HSE06 gives carbon at the oxygen position neighboring sulfur at the oxygen position (C_O–S_O) in monoclinic gallium oxide (charge +1, spin 1/2, on the O site with 3 Ga at a mean 1.91 Å and the O site with 3 Ga at a mean 1.91 Å, about C1 symmetry, nucleus: Ga with 3 O at 1.80 to 1.82 Å and 1 S at 2.23 Å, 3.14 Å from the atom with the most spin) (remark: this charge is never the stable one; the isotropic part lacks core polarization) a ⁶⁹Ga principal hyperfine coupling constant (smallest in magnitude) of 31.9 MHz, an intermediate-magnitude principal value of the ⁶⁹Ga hyperfine tensor of 32.0 MHz and a ⁶⁹Ga A-tensor eigenvalue of largest magnitude of 42.1 MHz.
HSE06 predicts that calcium at the gallium position neighboring sulfur at the nitrogen position (Ca_Ga–S_N) in wurtzite gallium nitride (#186) (charge +1, spin 1/2, about Cs symmetry, nucleus: Ga with 4 N at 1.93 to 1.95 Å, 3.34 Å from the atom with the most spin) (remark: the isotropic part lacks core polarization) has a ⁶⁹Ga principal hyperfine coupling constant (smallest in magnitude) of -9.16 MHz, an intermediate-magnitude principal value of the ⁶⁹Ga hyperfine tensor of -10.5 MHz and a ⁶⁹Ga A-tensor eigenvalue of largest magnitude of -11.0 MHz.